Calculated properties

tetragonal ordered HgBr₀.₅Cl₀.₅ (space group I4mm) by r2SCAN+rVV10 → density 7.55 g/cm³, energy above competing phases 3 meV/atom, cohesive energy 1.68 eV/atom